crystal  symmetry  system  method  remark  substitution energy [eV]
wurtzite gallium arsenide  P63mc  Pb substituting for Ga (Pb_{Ga}), substitution level 1/24  DFT (LDA)  doubtful: it includes the strain energy of another functional's geometry  1.56
NaLiAg2Cl4  Pmm2  Ca substituting for Li (Ca_{Li}), substitution level 1/4  PET-MAD-S 1.6 (machine-learned potential)  -  -1.47
C15 CaPt2  -  Cu substituting for Pt (Cu_{Pt}), substitution level 1/16  PET-OMAD-S (machine-learned potential)  -  0.73
TiCrP  P-62m  Nb substituting for Cr (Nb_{Cr}), substitution level 1/9  DFT-r2SCAN  -  0.45
ZrTiN2  R-3m  Pb substituting for Ti (Pb_{Ti}), substitution level 1/7  PET-MAD-S 1.6 (machine-learned potential)  -  7.35
MgZnO2  P3m1  Ag substituting for Zn, 1 in 9  MACE-MPA-0 (machine-learned potential)  -  3.09
dhcp aluminum  -  substitutional Pb dopant (Pb_{Al}) (site 2 of 2), substitution level 1/36  DFT-PBE  -  1.48
TaWO4  P-6m2  Sb substituting for Ta (Sb_{Ta}), substitution level 1/4  DFT (LDA)  doubtful: it includes the strain energy of another functional's geometry  6.37